DFT results

When the La₂Zn₅Al (001) surface in Amm2, no. 38 is calculated with DFT-PBEsol, the surface energy σ is 1.10 J m-2.